Calculated properties

Q: What does DFT-LDA give for Ba2TiSnS6 (No. 148)?
A: The conduction-band effective mass is 1.05 m_0.

Task: estimate the r2SCAN+rVV10 result for As2S2Te (R3m).
Answer: conduction-band effective mass 0.15 m_0